| Compound | Symmetry | System | Functional | Remark | Calculated band gap [eV] | expt. |
|---|---|---|---|---|---|---|
| CoPt2 | I4/mmm, No. 139 | using the CoCu2 cell parameters | LDA (VWN) | - | 0.00 | - |
| Na2CdBr4 | Cmmm, No. 65 | uniaxial strain ε = -0.75% along [001] | DFT-PBEsol | - | 3.12 | - |
| hexagonal GeSb4Te7 | - | shear strain of +6.75% between the [11-20] and [1-100] directions | rev-vdW-DF2 | - | 0.00 | GeSb4Te7 (amorphous): optical gap = 0.5 eV (film, optical transmission) |
| Tl2MnFCl3 | Immm, No. 71 | - | HISS | not the ground state | 3.57 | - |